[PBE] PtNi3GeSi3 in Pm, +3% uniaxial strain along [001]: electronic density of states near the Fermi level (within about 0.2 eV) = 0.367 states/eV per atom, ΔE vs. the undeformed cell = 4.708 meV per atom, longitudinal stress in uniaxial tension (+) or compression (−) = 3.479 GPa